Crystal  Symmetry  Functional  Remark  Mixing energy relative to MgCoSb and MgPtSb in the F-43m structure [meV per atom]
tetragonal Mg2CoPtSb2  P-4m2  r2SCAN+rVV10  doubtful: it includes the strain energy of another functional's geometry  -8.898